Q: What does r2SCAN give for monoclinic Li₅Zn₂Ni₃In₅O₁₅ in #8?
A: The largest atom-resolved magnetic moment is 1.63 μ_B, the magnetization is 0.00 T and the energetic preference for ferromagnetism over the lowest-lying alternative ordering is -35 meV per magnetic atom.

Task: estimate the rev-vdW-DF2 result for rhombohedral NdClF₂ in #166.
Answer: V/N 17.9 Å^3/atom